Calculated properties

TiMnCo4 in F-43m, -1.5% biaxial strain in the (001) plane; DFT (PBEsol); DOS within ~0.2 eV of E_F 1.143 states/eV per atom; spin polarization near E_F -39.47 %; highest spin moment of any atom 3.291 μ_B; MAE (positive for easy axis) -0.005 meV/atom; magnetocrystalline anisotropy energy density (positive for an easy axis) -0.072 MJ/m³; element-resolved orbital moment for the most magnetic element 0.024 μ_B
NbTiMoSe6 in P3m1, No. 156; hybrid DFT (HSE06); DOS within ~0.2 eV of E_F 0.154 states/eV per atom; spin polarization near E_F -29.28 %